Simulation summary

formula	case	method	remark	interatomic distance between bonded Cu and H atoms [Å]	interatomic distance between bonded Cu and O atoms [Å]
pristine Cu2O(111)	surface Cu atom (bonded to H and O; 0.8 Å below the adsorbate-free surface's top heavy atom) beside reacted SiH3(NiPr2) (split into C6H16NSi (on Cu and O) and H (on Cu)), coverage 0.81 per nm²	r2SCAN+rVV10	another termination may be more stable; the surface is metastable, as it has a lower form; includes a rearrangement of the slab; other products may be lower	1.64	1.90